{"formula": "overall reaction 5 Ti(C6H6)2(g) + 6 Si2Cl6(g) ⟶ Ti5Si3(s) + 10 C6H6(g) + 9 SiCl4(g)", "xc": "ωB97M(2) with measured sublimation enthalpies and rev-vdW-DF2's formation energy of the solid", "remark": "the same calculation in ωB97M-V missed its lab check", "reaction enthalpy at 298 K [eV]": -7.67}